{"compound": "triclinic Ag₂MgGeSe₂Te₂", "space_group": "P1, no. 1", "method": "DFT-r2SCAN", "remark": "doubtful: it includes the strain energy of another functional's geometry", "E_f [eV per atom]": -0.3}
{"compound": "tetragonal Ti₅Ru₄Al", "space_group": "P4/mmm, no. 123", "method": "DFT-PBEsol", "elastic stiffness constant C33 [GPa]": 259.6, "elastic stiffness constant C44 [GPa]": 97.26, "ν_VRH": 0.287, "longitudinal sound velocity v_l (polycrystalline) [km/s]": 6.530, "transverse elastic wave velocity in the polycrystal [km/s]": 3.568, "Debye temperature Θ_D from the average sound velocity [K]": 486.7}